Calculated properties

At the GGA-PBEsol level, HfZr2Cr (Pmmm) (-2% equibiaxial strain in (010)) shows a maximum first-shell Cr–neighbour separation r_max of 3.416 Å and an out-of-plane strain ε_⊥ for the (010) orientation of 2.182 %. According to GGA-PBE, Cd6SSe5 (P2/m) has a ΔE_f of -0.47 eV/atom. At the DFT-LDA level, ordered Sn0.5Ge0.5O (P4/nmm) (+3% equibiaxial strain in (001)) shows a theoretical direct gap E_g,dir of 1.814 eV. At the PBE+D3(BJ) level, AlBN2 (Amm2) (at 6 GPa) shows a maximum first-shell B–neighbour separation r_max of 1.576 Å and a (V − V_0)/V_0 of -10.27 %. According to rigid-ion Morse (force field), Zr2Sn3O10 (Cmmm) has a Hill-averaged shear modulus G_H of 116.0 GPa and a VRH-averaged elastic modulus E of 298.0 GPa. At the rigid-ion Morse (force field) level, ordered Sn0.5Si0.5O2 (Ima2) (remark: without LO-TO splitting) shows a maximum zone-center phonon frequency (no LO-TO splitting) of 999 cm-1. At the GGA-PBEsol level, Pt3Ni3Pb2 (P-4m2) (using the Pt3Ni3Sb2 cell parameters) (remark: doubtful) shows a density of states within about 0.2 eV of the Fermi energy of 0.361 states/eV per atom. According to PET-OMat-S+D3(BJ) (machine-learned potential), Al5B2P7 (Imm2) (+3% biaxial strain in the (001) plane) has an E(ε) − E(0) of 15.67 meV per atom and a mean in-plane stress σ_∥ (positive = tensile) of 4.604 GPa.